* ordered SnS1.5Te0.5 in Pm, No. 6, lattice parameters set to W2S3Te values: r2SCAN+D3(BJ) ⟨dNN⟩ 2.438 angstrom, mean bond length between the Sn site and its 6 nearest neighbours 2.820 angstrom
* MgGa2Se2STe in P1, No. 1: DFT (PBEsol) bulk modulus B0 34 GPa
* Ta2Nb3CN4 in P3m1, No. 156: r2SCAN+D3(BJ) formation energy -1.2 eV/atom
* YSi2 in C2/m: DFT-LDA density of electronic states g(E) within roughly 0.2 eV on either side of the Fermi level 0.387 states/eV per atom
* ordered Ga0.75Al0.25N in I-42m, No. 121: GFN1-xTB (tight binding) lowest zone-centre optic mode frequency (negative when imaginary) 127.4 cm⁻¹
* YVS4 in I41/amd, No. 141: r2SCAN meta-GGA electron effective mass m* 0.63 m_e
* CsAg2Cl2I in P21/m, No. 11: DFT (PBEsol) (remark: without LO-TO splitting) maximum zone-center phonon frequency (no LO-TO splitting) 219 cm⁻¹
* LaCoP in I41md, No. 109, biaxially strained by +1.6% in the (001) plane: DFT (PBEsol) (remark: without LO-TO splitting) maximum zone-center phonon frequency (no LO-TO splitting) 320 cm⁻¹
* Sr2Sc2O5 in P4/mmm, No. 123, lattice parameters set to Ba2Sc2O5 values: r2SCAN meta-GGA (remark: without LO-TO splitting) maximum zone-center phonon frequency (no LO-TO splitting) 692 cm⁻¹
* MgAgCu2 in P4/mmm: PET-OMat-S (machine-learned potential) elastic constant C44 56.17 GPa, isotropic Poisson ratio (VRH) 0.335, isotropic aggregate VP 4.380 km s⁻¹, vt (polycrystal) 2.181 km s⁻¹, Debye temperature (elastic) 296.2 K
* Ta2MnVPt4 in Cmmm, No. 65: HSE06 hybrid DFT bulk modulus B0 226 GPa
* MgGa2Te2Se2 in C2, No. 5: HSE06 hybrid DFT (remark: doubtful: it includes the strain energy of another functional's geometry) mixing enthalpy with respect to I-4 MgGa2Te4 and I-4 MgGa2Se4 11.90 meV/atom
* CuAgHgSiTe4 in I-4: HSE06 hybrid DFT atomic volume 30 Å^3/atom
* barium hexafluorostannate in Fm-3m, No. 225, biaxially strained by -0.8% in the (001) plane: DFT (PBEsol) (remark: without LO-TO splitting) maximum zone-center phonon frequency (no LO-TO splitting) 592 cm⁻¹
* NaRbTa2S4 in P-3m1, No. 164: PET-MAD-S 1.6 (machine-learned potential) (remark: without LO-TO splitting) maximum zone-center phonon frequency (no LO-TO splitting) 357 cm⁻¹
* Ti3InN in Pm-3m, No. 221, biaxially strained by -1% in the (001) plane: vdW-DF3-opt1 (remark: without LO-TO splitting) maximum zone-center phonon frequency (no LO-TO splitting) 622 cm⁻¹
* AgAlSe2 in P3m1, +1.5% uniaxial strain along [1-100], other dimensions held: evGW0@r2SCAN calculated direct band gap 2.169 eV; vs lab value: unstrained AgAlSe2 (chalcopyrite, I-42d): band gap 2.55 eV
* ordered GaP0.2Sb0.8 in Cm, No. 8: mBEEF calculated direct band gap 0.295 eV
* BeZnSe2 in I-42d, No. 122: r2SCAN meta-GGA atomic volume 20 Å^3/atom
* LaBiO2Te in I4mm: LDA (VWN) electron effective mass m* 0.16 m_e
* ScPtAs in F-43m, No. 216: M06-HF calculated direct band gap 3.582 eV
* TiCuB in Cmcm, No. 63: DFT (PBEsol) Debye temperature (elastic) 703.2 K
* magnesium indium sulfide in I-4, No. 82: DFT-LDA orientationally averaged effective hole mass (harmonic average) 0.491 m_e
* NaLiHg2I6 in Cm, No. 8: DFT (PBEsol) orientationally averaged effective hole mass (harmonic average) 0.510 m_e, frequency of the highest optical mode at Γ in the computed cell 216.2 cm⁻¹, mixing enthalpy with respect to C2/m NaHgI3 and C2/m LiHgI3 3.372 meV/atom